Simulation summary

Crystal	Space group	Case	Theory	Formation energy [eV]
ordered AlP0.4As0.6	R3m, No. 160	neutral v_P center (site 1 of 2), 40-atom supercell, referenced to the pure elements	DFT-r2SCAN	4.49